Computed values

vdW-DF3-opt2 predicts that B$_{i}^{0}$ in CsCl-type TlLa (La-rich case, periodic cell with 32 atoms) (remark: doubtful: it includes the strain energy of another functional's geometry) has a formation enthalpy of 1.2 eV.

r2SCAN+rVV10 predicts that NiPtBi2 [P-3m1] has a theoretical energy gap of 0.0 eV.

HSE06 gives Sb$_{Sn}$ in cubic BiSnCu [F$\bar{4}$3m] (on 1 of 8 sublattice sites) (remark: doubtful: it includes the strain energy of another functional's geometry) a substitution energy E$_{sub}$ of 0.2 eV.

r²SCAN predicts that cubic Al$_2$IrV [Fm$\bar{3}$m] has a density of states within about 0.4 eV of the Fermi energy of 0.460 states/eV per atom, a spin polarisation of the electronic states near the Fermi level of 50.53 % and a maximum atom-resolved spin moment of 2.388 Bohr magnetons.